triclinic Na$_{2}$AsF$_{5}$ (#2)
functional: r²SCAN
enthalpy of formation: -2.6 eV atom⁻¹

tetragonal Sr$_{2}$MnO$_{3}$Cl (#129)
functional: r2SCAN+U
remark: the magnetic order is undecided
max. atomic moment: 3.36 Bohr magnetons
μ$_{0M}$: 0.42 T
absolute value of the spin polarization at E$_{F}$: 100 %
energetic preference for ferromagnetism over the lowest-lying alternative ordering: 0.0 meV per magnetic atom

tetragonal RbCuBr$_{2}$ (#140)
functional: r2SCAN+rVV10
theoretical density: 4.04 g/cm^3
energy relative to competing phases: 43 meV atom⁻¹
atomization energy per atom: 3.11 eV atom⁻¹

Rb2VO2(AsO4) (P-1)
functional: r²SCAN
bulk modulus B: 19 GPa

orthorhombic ordered BaZr$_{0.75}$Ti$_{0.25}$O$_{3}$ (#38)
functional: HSE06
atomic volume: 14 Å3/atom

HfGeBr6 (R-3)
functional: HSE06+D3
magnetization M: 0.0 Bohr magnetons per atom

trigonal SrCd$_{2}$P$_{2}$ (#164)
functional: HSEsol
atomic volume: 23 Å3/atom

rhombohedral AlCrV$_{2}$O$_{6}$ (#146)
functional: r2SCAN+U
max. atomic moment: 2.41 Bohr magnetons
μ$_{0M}$: 0.00 T
energetic preference for ferromagnetism over the lowest-lying alternative ordering: -11 meV per magnetic atom

tetragonal YB$_{2}$C$_{2}$ (#140)
functional: r²SCAN
magnetization M: 0.0 Bohr magnetons per atom

rhombohedral AgFeCl$_{6}$ (#146)
functional: r2SCAN+U+rVV10
magnetization M: 0.0 Bohr magnetons per atom

monoclinic Ho$_{2}$NBr$_{3}$ (#12)
functional: optB86b-vdW
remark: 4f moments left out
magnetization M: 0.0 Bohr magnetons per atom

SrSiH8 (I-4m2)
functional: GGA-PBE
enthalpy of formation: -0.1 eV atom⁻¹

rhombohedral antimony triiodide (#148)
functional: r2SCAN+D4
theoretical density: 4.93 g/cm^3
expt.: density = 4.921 g/cm³ (trigonal)

monoclinic Na$_{6}$Mn$_{5}$Te$_{8}$ (#5)
functional: r²SCAN
theoretical density: 4.10 g/cm^3
energy relative to competing phases: 22 meV atom⁻¹
atomization energy per atom: 3.01 eV atom⁻¹

tetragonal ordered NaGa$_{0.5}$Al$_{0.5}$C (#115)
functional: r²SCAN
atomic volume: 13 Å3/atom

hexagonal Sc$_{5}$Sn$_{3}$ (#193)
functional: r²SCAN
enthalpy of formation: -0.8 eV atom⁻¹